Within RPBE, a (110) slab of ordered K0.5Na0.5Au (P4/mmm) (5.3 Å thick) is found to have a CBM depth below vacuum of 2.56 eV.

A sheet of SiC (P-6m2) (3 layers) was studied in HSE06@PBE, where its CBM depth below vacuum equals 2.82 eV. Measurements on SiC (phase not stated) find an electron affinity of 4 eV.

A 2D sheet of Ga6Te2Se3S was studied in DFT (PBE), where its CBM depth below vacuum equals 4.02 eV.

Within DFT (PBEsol), the (11-20) surface of GeSi2 (P3m1) (3.9 Å film, hydrogen-capped) is found to have a CBM depth below vacuum of 2.95 eV.

Within DFT (PBE), a (11-20) slab of In2CTe (R3m) (8.0 Å thick) is found to have a CBM depth below vacuum of 4.23 eV.

A 2D sheet of Mo3Se5Te (Cm) (number of layers: 1) was studied in DFT (r2SCAN) (remark: doubtful), where its CBM depth below vacuum equals 3.75 eV.

Within DFT (PBEsol), a (100) slab of HgZn2S2Se (Imm2) (5.9 Å thick) is found to have a CBM depth below vacuum of 4.08 eV.

Within DFT (r2SCAN), a 2D sheet of HfSSe (P3m1) (number of layers: 1) (remark: doubtful) is found to have a CBM depth below vacuum of 5.02 eV.

A Sb substitutional on Te in a sheet of gallium(II) telluride (substitution level 1/18) was studied in DFT (r2SCAN), where its CBM depth below vacuum equals 5.24 eV.

Within PBE0@PBE, a (110) slab of chalcopyrite silver thiogallate (I-42d) (4.1 Å thick) is found to have a CBM depth below vacuum of 3.21 eV.

Within DFT (PBE), a (110) slab of Pb6S5Se (P2/m) (7.4 Å thick) is found to have a CBM depth below vacuum of 4.11 eV.

A (110) slab of Na2ZnGeO4 (C222_1) (10.9 Å thick) was studied in HSE06@PBE, where its CBM depth below vacuum equals 2.45 eV.

A (010) slab of SnPbSTe (Cm) (4.4 Å thick) was studied in hybrid DFT (HSE06), where its CBM depth below vacuum equals 3.29 eV.

A (001) slab of KFeCl3 (Pnma) (14.2 Å thick) was studied in DFT (PBEsol), where its CBM depth below vacuum equals 4.04 eV.

Within revPBE, a (001) slab of B1 potassium hydride (16.8 Å thick) (remark: doubtful: the cell, or its vacuum, may be too small for this result) is found to have a CBM depth below vacuum of 0.77 eV.

Within DFT (LDA), a (11-20) slab of ordered Ga0.5Sc0.5N (R3m) (6.6 Å thick) is found to have a CBM depth below vacuum of 2.64 eV.

Within DFT (PBEsol), a (010) slab of zinc germanium nitride (P2_1/c) (12.7 Å thick) is found to have a CBM depth below vacuum of 4.34 eV.

A (110) slab of tetragonal silicon disulfide (8.0 Å thick) was studied in HSE06@PBE, where its CBM depth below vacuum equals 4.06 eV.

Within DFT (PBEsol), a (11-20) slab of ordered In0.75Al0.25P (P3m1) (10.2 Å thick) is found to have a CBM depth below vacuum of 3.92 eV.

Within DFT (PBEsol), a (110) slab of stannous tungstate (I4_1md) (4.8 Å thick) is found to have a CBM depth below vacuum of 2.82 eV.

Within DFT (PBE), a (100) slab of BaHfTe3 (Pnma) (4.0 Å thick) is found to have a CBM depth below vacuum of 4.09 eV.

A (100) slab of PbSnSe2 (P4/nmm) (4.3 Å thick) was studied in DFT (PBEsol), where its CBM depth below vacuum equals 3.37 eV.

A sheet of AlB5N6 (Cm) (1 layer) was studied in DFT (LDA) (remark: doubtful), where its CBM depth below vacuum equals 2.76 eV.

Within DFT (LDA), a 2D sheet of Bi2SbGaTe6 (Cm) (number of layers: 1) is found to have a CBM depth below vacuum of 5.02 eV.